Formula; Case; Method; Remark; Result
Si(100)-(2×1), with one H on each dimer atom; "surface Si atom (bonded to H and 2 Si, and to O of the adsorbate; 0.1 Å above the adsorbate-free surface's top heavy atom) beside reacted CF3COOH (inserted into a surface Si-Si bond), coverage 0.85 per nm²"; HSE06 ΔSCF on r2SCAN+rVV10 geometries; other products may be lower; "core-level Si 2p3/2 binding energy (from the vacuum level of the adsorbate-free surface, calibrated to one measured line) 105.15 eV; core-level Si 2p3/2 binding-energy shift (relative to the substrate's own line) 1.24 eV"
(101)-oriented α-cristobalite SiO2 with a single-silanol surface concentration of 4.9 × 10¹⁴ cm⁻²; "Si atom (in H5HfO3Si; bonded to 3 H and O) of the adsorbed product of the step Hf-O-H* + SiH3(NiPr2) → Hf-O-SiH3* + HNiPr2 (earlier: HfCl4 binds at O-H and loses Cl as HCl, then H2O replaces the grafted group's Cl with OH, releasing HCl (three times)), adsorbed at an areal density of 0.61/nm²"; PBEsol ΔSCF on r2SCAN+rVV10 geometries; "its lab check passed, but had no case like this; the product may have lower forms"; "core-level Si 2p3/2 binding energy (from the vacuum level of the adsorbate-free surface, calibrated to one measured line) 107.05 eV; core-level Si 2p3/2 binding-energy shift (relative to the substrate's own line) -1.35 eV"
bare (0001)-oriented β-Si3N4 surface; "surface Si atom (bonded to 3 N, and to Ru of the adsorbate; 0.1 Å below the adsorbate-free surface's top heavy atom) beside intact adsorbed RuCp2, adsorbed at an areal density of 0.67/nm²"; HSE06 ΔSCF on r2SCAN+rVV10 geometries; "its lab check passed, but had no case like this; the surface is metastable, as it has a lower form; partly dissociated, with a bond stretched by over 18%"; "core-level Si 2p3/2 binding energy (from the vacuum level of the adsorbate-free surface, calibrated to one measured line) 107.13 eV; core-level Si 2p3/2 binding-energy shift (relative to the substrate's own line) 0.32 eV"
bare NiSi(010), in the setting Pnma, whose b is the shortest axis; "Si atom (in H7NSi3; bonded to 3 H and N) of reacted trisilylamine (split into H7NSi3 (on Ni and Si), H (on Si) and H (on Ni)), coverage 0.89 per nm²"; r2SCAN ΔSCF on r2SCAN+rVV10 geometries; "its lab check passed, but had no case like this; the thin slab distorts; the surface is metastable, as it has a lower form; other products may be lower"; "core-level Si 2p3/2 binding energy (from the Fermi level, calibrated to one measured line) 101.28 eV; core-level Si 2p3/2 binding-energy shift (relative to the substrate's own line) 1.71 eV; initial-state part of the Si 2p3/2 shift (relative to the substrate's own line) 0.13 eV; final-state (screening) part of the Si 2p3/2 shift (relative to the substrate's own line) 1.58 eV"
adsorbate-free (111) surface of CoSi2 with Si/Co/Si as its top three atomic layers; "surface Si atom (bonded to 3 Co and 3 Si, and to In of the adsorbate; level with the adsorbate-free surface's top heavy atom) beside intact adsorbed InCl3, adsorbed at an areal density of 0.91/nm²"; PBEsol ΔSCF on r2SCAN+rVV10 geometries; "its lab check passed, but had no case like this; at best metastable, as a reacted form is lower"; "core-level Si 2p3/2 binding energy (from the Fermi level, calibrated to one measured line) 99.03 eV; core-level Si 2p3/2 binding-energy shift (relative to the substrate's own line) -0.55 eV"